Computed values

compound & space group & functional & E$_{f}$ (5 nm NP, from slabs relaxed by MLIP, not DFT) [eV atom⁻¹] \\
\hline
Y$_{3}$Ni$_{2}$C$_{4}$I & Amm2, No. 38 & r2SCAN, with faces that a learned potential relaxed and DFT didn't & -0.408 \\
CsCu$_{2}$TaTe$_{2}$S$_{2}$ & Ama2, No. 40 & r2SCAN+rVV10, with faces that a learned potential relaxed and DFT didn't & -0.703 \\
AuRh2Te4 & P-1 & r2SCAN+rVV10, with faces that a learned potential relaxed and DFT didn't & -0.199 \\
NaMn$_{4}$B$_{4}$ & P4$_{2}$/n, No. 86 & r2SCAN, with faces that a learned potential relaxed and DFT didn't & 0.057 \\